{"compound": "Ba2SnGe", "space_group": "Amm2", "system": "+2.25% biaxial strain in the (001) plane", "method": "DFT-HSE06", "computed band gap [eV]": 0.00}
{"compound": "Si4C3Ge", "space_group": "No. 121", "system": "at p = 2.5 GPa", "method": "r2SCAN0", "computed band gap [eV]": 1.59}
{"compound": "Ca2BiSb2", "space_group": "No. 71", "system": "(100)-plane biaxial strain: +2.4%, cell clamped out of plane", "method": "DFT-HSE06", "computed band gap [eV]": 0.00}
{"compound": "GaAl2P3", "space_group": "No. 44", "system": "under biaxial strain of +3% in the (001) plane", "method": "AK13", "computed band gap [eV]": 2.49}